Calculated properties

With HSE12, we obtain for 4Hc-TaSe$_2$ (P6$_3$mc) a density of states within about 0.4 eV of the Fermi level of 0.514 states/eV per atom.
With WC, we obtain for SrCo$_2$Ga$_3$ (Cmcm) a density of states within about 0.4 eV of the Fermi level of 0.736 states/eV per atom.
Calculations on lead substituting for tin (Pb_Sn) in trigonal HfSnTe4 (P3m1, trigonal) (1/4 substitution) with v2-sregTM yield a density of states within about 0.4 eV of the Fermi level of 0.356 states/eV per atom.
With OFR2, we obtain for CoPt$_2$ (P-62m) a density of states within about 0.4 eV of the Fermi level of 1.088 states/eV per atom, a spin polarisation near the Fermi level of -53.62 % and a largest spin moment on one atom of 2.100 μB.
With PBEsol, we obtain for a Sc dopant on an Y site in SrYIr$_4$ (F-43m) (1 in 4) a density of states within about 0.4 eV of the Fermi level of 0.772 states/eV per atom.
With LDA, we obtain for CoPdHf$_3$Si$_4$ (Cm) a density of states within about 0.4 eV of the Fermi level of 0.484 states/eV per atom.
Calculations on a vanadium dopant on a Nb site (4-fold site) in Nb$_2$W$_2$S$_5$Te$_3$ (Pm) (1 in 4) with rVV10 yield a density of states within about 0.4 eV of the Fermi level of 0.394 states/eV per atom, a spin polarisation near the Fermi level of -9.16 %, a net spin moment of the cell of 2.213 μB and a largest spin moment on one atom of 1.160 μB.
Calculations on Nb$_2$VCN$_2$ (Pm) with HSE06 yield a density of states within about 0.4 eV of the Fermi level of 0.368 states/eV per atom.
Calculations on a Pb dopant on a Mg site in Mg$_3$Y$_3$Au$_2$Al (P31m) (1 in 9) with PBEsol yield a density of states within about 0.4 eV of the Fermi level of 0.539 states/eV per atom.
Calculations on YPt$_2$Al$_3$ (P-3m1) with optB88-vdW (remark: doubtful) yield a density of states within about 0.4 eV of the Fermi level of 0.387 states/eV per atom.
Calculations on SnGe$_3$Si (Cm) with HISS yield a density of states within about 0.4 eV of the Fermi level of 0.015 states/eV per atom.
Calculations on a neutral missing Y atom (3-fold site) in Y$_3$N$_2$ (R-3m) (35-atom cell) with HSE12s yield a density of states within about 0.4 eV of the Fermi level of 0.466 states/eV per atom.
Calculations on Hf$_4$GaGeC$_2$ (P-6m2) with r²SCAN+SOC yield a density of states within about 0.4 eV of the Fermi level of 0.304 states/eV per atom.
With HSE06, we obtain for a neutral As-on-N antisite (site 2 of 3) in Ga2NAs (Pm) (24-atom cell) a density of states within about 0.4 eV of the Fermi level of 0.045 states/eV per atom.
Calculations on a neutral missing Au atom in CaAu$_2$Si$_2$ (I4/mmm) (25-atom cell) with r²SCAN+SOC yield a density of states within about 0.4 eV of the Fermi level of 0.302 states/eV per atom.
Calculations on a Zr dopant on an Ir site in IrSn$_2$ (Fm-3m) (1 in 8) with r²SCAN+SOC yield a density of states within about 0.4 eV of the Fermi level of 0.415 states/eV per atom.
With TPSS, we obtain for a neutral Ga-on-Pt antisite defect in BaPtGa$_3$ (I4mm) (25-atom cell) a density of states within about 0.4 eV of the Fermi level of 0.474 states/eV per atom.
Calculations on a Mo dopant on a Hf site (13-fold site) in Hf$_6$CoGa$_2$ (P-62m) (16.7% Mo) with optPBE-vdW yield a density of states within about 0.4 eV of the Fermi level of 0.963 states/eV per atom.
Calculations on a Sc dopant on a Zr site (15-fold site) in Zr$_3$AlN (Cmcm) (1 in 18) with SOGGA yield a density of states within about 0.4 eV of the Fermi level of 0.617 states/eV per atom.
With HISS, we obtain for a neutral Sr-on-Ba antisite defect in BaSr$_2$Ca$_4$ (P3m1) (28-atom cell) a density of states within about 0.4 eV of the Fermi level of 0.993 states/eV per atom.
Calculations on a neutral missing Cu atom (4-fold site) in hexagonal CuS (36-atom cell) with WC yield a density of states within about 0.4 eV of the Fermi level of 0.378 states/eV per atom.
Calculations on CaLaZnIn (F-43m) with mTASK yield a density of states within about 0.4 eV of the Fermi level of 0.416 states/eV per atom.
With BEEF-vdW, we obtain for Ir substituting for Pt in Zr2PtSi2 (P4/mbm) (1 in 6) a density of states within about 0.4 eV of the Fermi level of 0.455 states/eV per atom.
Calculations on a neutral missing Zr atom in LaZrGe (I4/mmm) (30-atom cell) with PBEsol yield a density of states within about 0.4 eV of the Fermi level of 1.132 states/eV per atom.